Simulation summary

| crystal | space group | method | remark | result |
|---|---|---|---|---|
| K₂Pt₃Se₄ | Fmmm | r2SCAN | - | heat of formation -0.77 eV atom⁻¹ |
| RbNb₃S₆ | P6̄2m | r2SCAN+rVV10 | - | total magnetic moment per atom 0.07 μ_B/atom |
| PdPtAl | Pnma | PBE | - | V/N 14.8 Å^3/atom |
| Ba2CrF6 | P21/c | r2SCAN+U | the magnetic order is undecided | maximum on-site magnetic moment 3.08 μ_B; magnetisation μ_0M 0.30 T; energy of the lowest non-ferromagnetic order relative to the ferromagnetic state -0.1 meV per magnetic atom |
| Mg₂MoO₄Cl₂ | Amm2 | PBE | - | total magnetic moment per atom 0.00 μ_B/atom |
| TcMnP | Pnma | r2SCAN | - | crystallographic density D_x 7.31 g/cm^3; decomposition energy (negative if stable) -58 meV/atom; E_coh 4.87 eV atom⁻¹; DOS at the Fermi level 0.35 per eV per atom |
| CaBe₂Sb₂ | P3̄m1 | r2SCAN+rVV10 | - | heat of formation -0.40 eV atom⁻¹ |
| PH4Cl3 | P-1 | r2SCAN+D4 | - | calculated smallest direct gap 3.86 eV |
| K₇Ni₂Cl₄F₇ | I4/mmm | r2SCAN | - | calculated electronic band gap 3.08 eV |
| RbLuSe2 | R-3m | r2SCAN | - | total magnetic moment per atom 0.00 μ_B/atom |
| bertrandite (Be₄Si₂O₇(OH)₂) | - | PBE0 | - | bandgap calculated with the PBE0 hybrid functional 8.70 eV |
| Sr2AgIn | Fm-3m | r2SCAN | - | crystallographic density D_x 5.20 g/cm^3; decomposition energy (negative if stable) 70 meV/atom; E_coh 2.57 eV atom⁻¹; DOS at the Fermi level 0.75 per eV per atom |